## Cs2SrCaBr6 (I4/m)
r2SCAN+rVV10 results
energy above competing phases: 12 meV/atom

## ThIrC6 (P6/mmm)
r2SCAN+rVV10 results
energy above competing phases: 78 meV/atom
cohesive energy: 7.71 eV/atom
states at Fermi level: 0.35 per eV per atom

## monoclinic BeMnSiO₄ (Pc)
r2SCAN+U results
energy above competing phases: 12 meV/atom

## Rb2TlIn2 (I4/mmm)
r2SCAN+rVV10 results
energy above competing phases: -14 meV/atom

## LiFeCoGe (F-43m)
DFT (r2SCAN) results
energy above competing phases: 105 meV/atom
states at Fermi level: 0.16 per eV per atom

## NH4P (P21/c)
r2SCAN+D4 results
energy above competing phases: 90 meV/atom

## triclinic CdTcI₂Cl₄ (P1̄)
r2SCAN+rVV10 results
energy above competing phases: 72 meV/atom

## monoclinic CsTl₂VO₄ (P2₁/m)
r2SCAN+rVV10 results
energy above competing phases: 1 meV/atom